Q: What does r2SCAN+rVV10 give for MoO$_{2}$I$_{2}$ (No. 15) (pressurized to 6 GPa)?
A: The atomic volume is 22.0 Å^3/atom.

Task: estimate the HSE12s+SOC result for Cu$_{2}$ZrP$_{2}$ (No. 164).
Answer: theoretical bandgap energy 0.00 eV

Q: What does HSE06 give for VGa (Cmcm) (+0.75% biaxial strain in the (001) plane)?
A: The minimum optical phonon frequency ω$_{min}$ at the Γ point (imaginary modes negative) is -98.14 cm⁻¹.

Q: What does r2SCAN give for LiLaS2 (R-3m)?
A: The electron effective mass m* is 0.56 m₀.

Task: estimate the rSCAN result for Zr$_{2}$V$_{3}$Ir (No. 166) (remark: doubtful: it includes the strain energy of another functional's geometry).
Answer: ΔH$_{f}$ -0.48 eV per atom

Q: What does PET-OMAD-S (machine-learned potential) give for WGe5C6 (C222) (at 6 GPa) (remark: without LO-TO splitting)?
A: The maximum zone-center phonon frequency (no LO-TO splitting) is 801 cm⁻¹.

Task: estimate the r2SCAN result for Fr$_{2}$Tl$_{3}$InCl$_{6}$ (No. 38) (remark: doubtful: the cell and its end members may not have kept one structure).
Answer: energy of mixing ΔE$_{mix}$ (reference states: FrTl$_{2}$Cl$_{3}$ and FrIn$_{2}$Cl$_{3}$, both in space group I4/mmm) -5.487 meV atom⁻¹

Q: What does PBEsol give for SnCd$_{4}$Se$_{5}$ (No. 82)?
A: The theoretical min. direct gap is 1.441 eV.